Computed values

As measured, YbAs (Fm-3m) has a formation enthalpy of -61.8 kcal/mol (NaCl structure). B1 ytterbium arsenide was studied in r2SCAN+D4, where its formation enthalpy equals -1.42 eV/atom.
Within LAK, A15 Ti3Au is found to have a formation enthalpy of -0.28 eV/atom.
When SiB6 (phase not stated) is measured, the formation enthalpy is -117 kJ/mol. Within HSE06+D3, cubic silicon hexaboride (remark: D3 may have made this false) is found to have a formation enthalpy of 0.49 eV/atom.
Within optB86b-vdW, perovskite praseodymium scandate is found to have a formation enthalpy of -3.69 eV/atom.